Calculated properties

scalar-relativistic Hartree-Fock gives an isolated pair of neutral Hf and Re atoms (lowest electronic state found, relative to the separate atoms) (remark: not checked against measurements; lacks spin-orbit coupling, which matters here) a pair interaction energy at an interatomic distance of 1.8 Å of 6.189 eV and a pair interaction energy at an interatomic distance of 2 Å of 2.849 eV.